[vdW-DF-cx] AgAsClNi [R3m], +1.5% (0001) biaxial strain, out-of-plane dimension fixed: calculated band gap Eg = 0.00 eV
[optB88-vdW] cubic perovskite barium hafnium sulfide: calculated band gap Eg = 0.71 eV
[optB88-vdW] Mn2Fe2N [Cmmm], -0.75% uniaxial strain along [001]: calculated band gap Eg = 0.00 eV
[LDA] S4ScSi4V2Y [I4mm], (001) biaxial strain, ε = +1.6%: calculated band gap Eg = 0.00 eV
[r2SCAN] GeO8Si2Sn [P2/m], +1% axial strain in the [010] direction: calculated band gap Eg = 2.76 eV
[HSEsol] copper gallium diselenide [P3m1]: calculated band gap Eg = 0.00 eV; vs experimental value: CuGaSe2 (chalcopyrite, I-42d): band gap = 1.67 eV (direct)
[PBEsol+D3(BJ)] dicopper tin trisulfide [Cc]: calculated band gap Eg = 0.00 eV
[HSE06@PBE] AsGa2In2P3 [Pmm2]: calculated band gap Eg = 1.33 eV
[PBE0@PBE] In3AlN4 [Pm], +2% uniaxial strain along [100]: calculated band gap Eg = 1.85 eV
[optB86b-vdW] rhombohedral Cr2Se3 [R-3], +2.4% biaxial strain in the (0001) plane: calculated band gap Eg = 0.00 eV
[PBEsol] AsB2Sb [P3m1]: calculated band gap Eg = 0.51 eV
[HSE06] laurite (ruthenium disulfide): calculated band gap Eg = 1.62 eV; vs experimental value: band gap = 1.3 eV